* cubic InPtAgGa in F4̄3m: DFT-r2SCAN (remark: doubtful: it includes the strain energy of another functional's geometry) formation energy per atom -0.05 eV per atom
* hexagonal TaTe₂ (tantalum ditelluride) in P6₃/mmc: DFT (LDA) (remark: doubtful: it includes the strain energy of another functional's geometry) formation energy per atom -0.34 eV per atom
* tetragonal CaMgTa₂N₄ in I4̄m2: DFT-PBE formation energy per atom -1.04 eV per atom
* tetragonal CdZn₂PAs in P4mm: DFT-PBE formation energy per atom -0.01 eV per atom
* trigonal WMo₂CrN₄ in P3m1: DFT-PBEsol (remark: doubtful: it includes the strain energy of another functional's geometry) formation energy per atom -0.61 eV per atom
* cubic LiCaSnNbO₆ in F4̄3m: DFT-PBEsol formation energy per atom -2.37 eV per atom
* monoclinic CdHgZn₂S₄ in Cm: MACE-MPA-0 (machine-learned potential) formation energy per atom -0.57 eV per atom
* tetragonal TlPbI₂Br in P4/mmm: AM05 (remark: doubtful: it includes the strain energy of another functional's geometry) formation energy per atom -0.65 eV per atom
* orthorhombic GeZr₃O₈ in C222: DFT-PBE formation energy per atom -2.90 eV per atom
* AgAu in R-3m: AM05 formation energy per atom -0.04 eV per atom; vs measured: Ag0.5Au0.5 (alloy, Fm-3m): formation enthalpy -0.95 kcal/mol (solid solution)
* Hf4NbN5 in R-3m: PET-OMAD-S (machine-learned potential) formation energy per atom -1.79 eV per atom
* tetragonal CsLiTa₂O₆ in P4/mmm: SevenNet-l3i5 (machine-learned potential) formation energy per atom -2.46 eV per atom
* orthorhombic WCoSi in Pnma: rVV10 formation energy per atom -0.32 eV per atom
* Ba2SrHf3O9 in P4/mmm: DFT-r2SCAN formation energy per atom -3.64 eV per atom
* monoclinic Mg₂CdZn₅O₈ in Cm: DFT-r2SCAN formation energy per atom -1.90 eV per atom
* CaCH2O3Cl in C2/m: BLYP (remark: doubtful: it includes the strain energy of another functional's geometry) formation energy per atom -1.73 eV per atom
* BiSe2 in C2/m: PET-MAD-S 1.6 (machine-learned potential) (remark: doubtful: it includes the strain energy of another functional's geometry) formation energy per atom -0.32 eV per atom
* tetragonal HfSiS in P4/nmm: DFT (LDA) formation energy per atom -1.44 eV per atom
* trigonal MnPt₂Ni₉ in P3̄m1: DFT-r2SCAN (remark: doubtful: it includes the strain energy of another functional's geometry) formation energy per atom -0.13 eV per atom
* WReS3Te in P3m1: vdW-DF2 (remark: doubtful: it includes the strain energy of another functional's geometry) formation energy per atom -0.23 eV per atom
* hexagonal HfFeGe in P6̄2m: PW91 (remark: doubtful: it includes the strain energy of another functional's geometry) formation energy per atom -0.52 eV per atom
* Hf2TiSiO8 in I-4m2: DFT-r2SCAN (remark: doubtful: it includes the strain energy of another functional's geometry) formation energy per atom -3.51 eV per atom
* L12 AgPt₃ in Pm3̄m: DFT-PBEsol formation energy per atom 0.03 eV per atom
* hexagonal Y₅AlP₆ in P6̄m2: AM05 (remark: doubtful: it includes the strain energy of another functional's geometry) formation energy per atom -1.10 eV per atom
* hexagonal ScAlO₃ (scandium aluminate) in P6₃/mmc: DFT (LDA) formation energy per atom -3.65 eV per atom
* trigonal ordered Ga₀.₅Al₀.₅N in P3m1, P3m1 configuration, 17% heteroatomic pairs: PW91 (remark: doubtful: it includes the strain energy of another functional's geometry) formation energy per atom -0.98 eV per atom
* trigonal Sc₂Al₅BN₈ in P3m1: SevenNet-0 (machine-learned potential) formation energy per atom -1.28 eV per atom
* Ti2NbVO8 in C2/m: DFT (LDA) (remark: doubtful: it includes the strain energy of another functional's geometry) formation energy per atom -3.11 eV per atom
* trigonal Al₃B₃N₄P₂ in P3m1: rev-vdW-DF2 formation energy per atom -0.21 eV per atom
* monoclinic Sn₃CGe₂ in Cm: PET-MAD-S 1.6 (machine-learned potential) formation energy per atom 0.42 eV per atom
* cubic ordered Al₀.₅In₀.₅ in Fd3̄m: PBE+D3(BJ) (remark: doubtful: it includes the strain energy of another functional's geometry) formation energy per atom 0.21 eV per atom
* tetragonal LiCuF₂ in P4/mmm: PBE+D3(BJ) formation energy per atom -1.79 eV per atom